DFT results

Mg6CuSb in Amm2, Cd substituting for Mg (next to 2 Cu and 10 Mg), 8.33% Cd
functional: r²SCAN
DOS near E$_F$ (about ±0.4 eV): 0.308 states/eV per atom

CaCu5-type LaCu5 in P6/mmm, Au substituting for Cu (8-fold site), 10% Au
functional: GGA-PBEsol
DOS near E$_F$ (about ±0.4 eV): 0.592 states/eV per atom

trigonal Nb$_3$RuN$_4$ in P3m1, No. 156, Sn$_{\mathrm{Nb}}$ (site 1 of 3), 8.33% Sn-doped, under -0.75% (0001) epitaxial strain
functional: GGA-PBE
DOS near E$_F$ (about ±0.4 eV): 0.413 states/eV per atom

rhombohedral NbSiC$_2$ in R3m, No. 160, N$_{\mathrm{C}}$ (next to 3 Nb and 1 Si), 1/14 substitution
functional: optB88-vdW
DOS near E$_F$ (about ±0.4 eV): 0.424 states/eV per atom

Pt3TeSe5 in P3m1, P substituting for Se (site 3 of 5), 20% P
functional: GGA-PBEsol
remark: doubtful: the average over energy may be far from the value at the Fermi level itself, and can even change the other way
DOS near E$_F$ (about ±0.4 eV): 0.319 states/eV per atom

monoclinic Al$_2$B$_2$P$_3$N in Pm, No. 6
functional: GGA-PBEsol
DOS near E$_F$ (about ±0.4 eV): 0.094 states/eV per atom
mixing enthalpy with respect to Pmc21 AlBN$_2$ and Pmc21 AlBP$_2$: 134.9 meV per atom

HfZrAl6 in I4mm, Sc substituting for Hf, 20% Sc
functional: GGA-PBEsol
DOS near E$_F$ (about ±0.4 eV): 0.282 states/eV per atom

MnReNi4In2 in P4/mmm
functional: r²SCAN
DOS near E$_F$ (about ±0.4 eV): 0.674 states/eV per atom
spin polarisation in the vicinity of the Fermi level: -10.75 %
highest spin moment of any atom: 3.932 Bohr magnetons

tetragonal Hf$_3$ZrN$_4$ in P4/mmm, No. 123, V$_{\mathrm{Zr}}^{0}$, 32 atoms/cell
functional: GGA-PBE
DOS near E$_F$ (about ±0.4 eV): 0.265 states/eV per atom

orthorhombic HfMoSi in Pnma, No. 62
functional: MS2
DOS near E$_F$ (about ±0.4 eV): 0.407 states/eV per atom

V2AlC MAX phase in P63/mmc, Pb substituting for Al, 1 in 8
functional: r²SCAN
DOS near E$_F$ (about ±0.4 eV): 0.567 states/eV per atom

trigonal GaAlInH$_9$ in P3m1, No. 156
functional: AM05
DOS near E$_F$ (about ±0.4 eV): 0.095 states/eV per atom

tetragonal ditantalum silicide in I4/mcm, No. 140, V$_{\mathrm{Si}}^{0}$, 24 atoms/cell
functional: GGA-PBE
DOS near E$_F$ (about ±0.4 eV): 0.696 states/eV per atom

monoclinic IrRh$_2$Al$_3$ in C2/m, No. 12
functional: GGA-PBEsol
remark: doubtful
DOS near E$_F$ (about ±0.4 eV): 0.280 states/eV per atom

triclinic NbWMo$_2$S$_8$ in P1, No. 1, Bi$_{\mathrm{S}}$ (site 6 of 8), 1/16 substitution
functional: r²SCAN
remark: doubtful: the average over energy may be far from the value at the Fermi level itself, and can even change the other way
DOS near E$_F$ (about ±0.4 eV): 0.224 states/eV per atom

HfTiSSe3 in P3m1
functional: r²SCAN
DOS near E$_F$ (about ±0.4 eV): 0.167 states/eV per atom

rhombohedral Hg$_5$STe$_4$ in R3m, No. 160
functional: GGA-PBE
DOS near E$_F$ (about ±0.4 eV): 0.078 states/eV per atom

Ru3PtO8 in Cmmm
functional: LDA
remark: doubtful: the average over energy may be far from the value at the Fermi level itself, and can even change the other way
DOS near E$_F$ (about ±0.4 eV): 0.511 states/eV per atom

monoclinic Hf$_2$P$_3$I$_3$ in Pm, No. 6
functional: r2SCAN+rVV10
DOS near E$_F$ (about ±0.4 eV): 0.202 states/eV per atom

trigonal ZrWS$_3$Se in P3m1, No. 156
functional: GGA-PBE
remark: doubtful: the average over energy may be far from the value at the Fermi level itself, and can even change the other way
DOS near E$_F$ (about ±0.4 eV): 0.239 states/eV per atom

monoclinic WTi$_3$Si$_2$Ge$_2$ in Pm, No. 6, Sb$_{\mathrm{Si}}$ (next to 6 Si, 5 Ti and 1 W), 1/8 substitution
functional: r²SCAN
DOS near E$_F$ (about ±0.4 eV): 0.528 states/eV per atom

orthorhombic NbW$_3$Se$_8$ in Pmm2, No. 25
functional: GFN1-xTB (tight binding)
DOS near E$_F$ (about ±0.4 eV): 0.363 states/eV per atom

PdSe2 in Pa-3
functional: GGA-PBEsol
DOS near E$_F$ (about ±0.4 eV): 0.560 states/eV per atom

tetragonal BaCuRuAs$_2$ in I$\bar{4}$m2, No. 119
functional: GGA-PBE
DOS near E$_F$ (about ±0.4 eV): 0.765 states/eV per atom

CeLaRu4 in F-43m
functional: GGA-PBEsol
DOS near E$_F$ (about ±0.4 eV): 1.446 states/eV per atom

trigonal Pd$_2$AuInSn in P3m1, No. 156, Fe$_{\mathrm{Pd}}$ (next to 3 Au, 2 In, 3 Pd and 3 Sn), 1/12 substitution
functional: GGA-PBEsol
DOS near E$_F$ (about ±0.4 eV): 0.460 states/eV per atom
spin polarisation in the vicinity of the Fermi level: -11.55 %
highest spin moment of any atom: 1.883 Bohr magnetons

FePtPdNi in Pmmm
functional: r²SCAN
DOS near E$_F$ (about ±0.4 eV): 0.660 states/eV per atom
spin polarisation in the vicinity of the Fermi level: -59.78 %
highest spin moment of any atom: 3.402 Bohr magnetons

L10 PdPt
functional: rSCAN
remark: doubtful
DOS near E$_F$ (about ±0.4 eV): 1.507 states/eV per atom

tetragonal Ni$_3$Fe in I4/mmm, No. 139, Pt$_{\mathrm{Fe}}$, 1/8 substitution
functional: GGA-PBE
DOS near E$_F$ (about ±0.4 eV): 1.034 states/eV per atom
spin polarisation in the vicinity of the Fermi level: -57.54 %
M$_{tot}$ per cell: 34.8 Bohr magnetons
highest spin moment of any atom: 2.910 Bohr magnetons

tetragonal ZrNi$_4$As$_2$ in P4$_2$/mnm, No. 136
functional: PW91
DOS near E$_F$ (about ±0.4 eV): 0.721 states/eV per atom

orthorhombic Sn$_3$Si$_3$C$_2$Ge$_4$ in Pmm2, No. 25, As$_{\mathrm{Ge}}$ (site 4 of 4), doped with 12.5% arsenic
functional: PBE+D3(BJ)
DOS near E$_F$ (about ±0.4 eV): 0.156 states/eV per atom

hexagonal NbMoSe$_4$ in P$\bar{6}$m2, No. 187, V$_{\mathrm{Mo}}^{0}$, 24 atoms/cell
functional: LDA
DOS near E$_F$ (about ±0.4 eV): 0.750 states/eV per atom